Compound, Case, Functional, Remark, Result
gas-phase reaction HfCpCl3 + HOSiH2OSiH2OH → Hf(OSiH2OSiH2OH)CpCl2 + HCl, second reactant: a molecular model of a pair of neighbouring silanols; surface modeled: silica, transition-state theory with Eckart tunneling on ωB97M-V//ωB97X-D3(BJ), "not checked against measurements; a proton relay through the neighboring OH wasn't searched, and can be far lower; another of the model's groups binds in the highest saddle, which may lie too low; overstated, as the saddle lies below the reactants", log10 of the per-collision reaction probability at 100 °C in the high-pressure limit -3.5; log10 of the per-collision reaction probability at 200 °C in the high-pressure limit -4.5; log10 of the per-collision reaction probability at 300 °C in the high-pressure limit -5.2; log10 of the per-collision reaction probability at 400 °C in the high-pressure limit -5.6
reaction Ti(N(CH3)2)2* → Ti(N(CH3)2)* + N(CH3)2* on Si-terminated C54-TiSi2(111), -, harmonic transition-state theory on rev-vdW-DF2, this method missed its lab check on barriers, "log10 k_fwd (s⁻¹) at 200 °C 11.4; log10 k_fwd (s⁻¹) at 300 °C 11.8; log10 k_fwd (s⁻¹) at 400 °C 12.1; log10 kb (s⁻¹ per site, unit coverages) at 300 °C 10.4"
"copper (110) surface, bare before adsorption, with 5.6 × 10¹⁴ Br atoms/cm² adsorbed", "removal of one surface atom as Cu(g), 0.72 nm^2 surface supercell", r2SCAN+rVV10, not checked against measurements; an upper bound, "E_removal (easiest site found, any ligands from the surface) 4.59 eV"
gaseous Cr(OH)2, name: dihydroxochromium, ωB97M-V//ωB97X-D3(BJ), -, Cr 3d character of the excess-electron orbital in the relaxed anion 75 %; O 2p character of the excess-electron orbital in the relaxed anion 20 %; added-electron orbital character not attributable to occupied free-atom shells (geometry-optimized anion) 5 %; root-mean-square radius of the excess electron's orbital at the optimized anion geometry 1.2 Å
the gas-phase reaction MoOCl4 → MoCl4 + O, -, a collision-limit estimate on ωB97M(2)//PBE0-D3(BJ) with Lindemann falloff, not checked against measurements, "lg(k_upper / s⁻¹) at 300 °C, 100 Pa of N2 -26.2"
reaction Rh(cod)Cp(g) + 1/4 CH3CH2OH(g) → Rh(s) + cod(g) + CpH(g) + 1/4 CH2CO(g), "cod: 1,5-cyclooctadiene", ωB97M-V with measured sublimation enthalpies, this method missed its lab check, enthalpy change of the reaction at 298 K 0.29 eV
substrate-free film of 3 cation layers cut parallel to (11-20) from a wurtzite-type GaN crystal (P63mc), adsorbate-free, one-shot HSE06 on r2SCAN+rVV10 orbitals and geometries, not checked against measurements; the k-mesh can miss a band edge, ionisation energy (mean of both faces) 6.39 eV; E_vac − E_CBM averaged over both faces 3.93 eV; calculated VBM–CBM gap (counting any surface states) 2.46 eV
gas-phase dissociation ZnEt(OMe)⁻ → Zn(OMe) + C2H5⁻, -, ωB97M-V//ωB97X-D3(BJ), not checked against measurements; the ion is at best metastable, dissociation energy D_0 3.07 eV
amorphous Si3N4 with surface densities of 4.3 NH2 and 4.3 NH per nm², "reaction N-H* + Ru(tmm)(CO)3 → N-Ru(CO)3(tmm·H)* (Ru(tmm)(CO)3 = tricarbonyl(trimethylenemethane)ruthenium) at a full inhibitor layer of CF3COOH (bound by CF3COOH + NH2* → C2O2F3* + NH3; 3.4 per nm²), surface cell area 1.16 nm², p = 10 Pa", transition-state theory on rev-vdW-DF2//r2SCAN+rVV10, "not checked against measurements; from a constrained structure, not a true saddle; its edge-sharing tetrahedra may be unusually reactive; one patch of a glass that a learned potential made; the slab has a lower form; the true top may be higher; with estimated vibrations", "lg(k/s⁻¹) for the reaction starting from the adsorbed state, 250 °C -8.0"
amorphous In-Ga-Zn oxide (In:Ga:Zn = 2:2:1), "Zn atom (bonded to 4 O; 2.75 Å from the defect) at interstitial H (charge -1; as H on metal; nearest metals Ga at 1.7 Å, Zn at 1.8 Å, Zn at 2.7 Å, Ga at 3.0 Å and Ga at 3.1 Å)", LAK on r2SCAN geometries, "such values missed their lab check; a learned potential made the glass; usually not the lowest form at this charge; the sign means little, as η is near 1", ⁶⁷Zn quadrupolar coupling constant C_Q -16.3 MHz
the gas-phase dissociative ionization e⁻ + TiEt → Ti + C2H5⁺ + 2 e⁻, -, B2GP-PLYP-D3(BJ)//ωB97X-D3(BJ), not checked against measurements; a ground state's spin is unsure, reaction threshold energy from thermochemistry at 0 K 9.83 eV
amorphous-phase Na2Si2O5, "reaction Si-O + H2O → Si-OH + H-O of one molecule with one Si-O bond, for the bond with the lowest-lying transition state identified", r2SCAN+rVV10, "barely checked against measurements; a learned potential made the glass; probably about 0.2 eV too low, to judge by coupled cluster on molecules; the search is unsure in glasses with a metal; the attacked bond doesn't fully break; includes the molecule's move from another atom, where it may react more easily", transition-state energy above the molecule's lowest state beside the bond 0.71 eV